{"compound": "orthorhombic ordered PbS0.4Se0.2Te0.4", "space_group": "Imm2, no. 44", "method": "HSEsol", "calculated energy gap [eV]": 0.68}
{"compound": "monoclinic Hf2Sn3Se10 (hafnium tin selenide)", "space_group": "C2/m, no. 12", "method": "HSE06+D3(BJ)", "remark": "doubtful: it includes the strain energy of another functional's geometry", "formation enthalpy [eV per atom]": -0.78}
{"compound": "rhombohedral HgZn2S3 (mercury zinc sulfide)", "space_group": "R3m, no. 160", "system": "(11-20) surface, thickness t = 7.8 Å", "method": "HSE06", "E_vac − E_CBM [eV]": 3.88}
{"compound": "rhombohedral Sb2Se2Te", "space_group": "R-3m, no. 166", "system": "Ru-for-Sb substitution (RuSb), sublattice concentration 1/14", "method": "HSE06", "calculated largest energy gap near the Fermi level [eV]": 0.578, "calculated energy gap between occupied and unoccupied states [eV]": 0.000}
{"compound": "Pb2TiNbO6", "space_group": "P4/mmm", "method": "PBEsol+DMFT", "maximum dynamically screened moment of a d shell in the paramagnetic state [μ_B]": 0.168, "largest equal-time local magnetic moment of any d shell [μ_B]": 1.461, "ratio of the quasiparticle effective mass to the band mass": 1.226}
{"compound": "Y2S2Se", "space_group": "Immm", "method": "HSE06", "lattice parameter along the a axis [angstrom]": 4.030, "lattice parameter b [angstrom]": 5.365, "unit-cell parameter c [angstrom]": 12.78, "mass per unit volume [g cm⁻³]": 3.859, "average nearest-neighbor distance ⟨dNN⟩ [angstrom]": 2.746, "minimum nearest-neighbour distance [angstrom]": 2.715}
{"compound": "Ta4CN", "space_group": "C2/m", "method": "HLE17", "density of states within about 0.4 eV of the Fermi energy [states/eV per atom]": 0.409}
{"compound": "Cu2AsCl", "space_group": "P3m1", "method": "r2SCAN", "density of states within about 0.2 eV of the Fermi energy [states/eV per atom]": 0.406, "⟨vF⟩ [10⁵ m/s]": 4.638}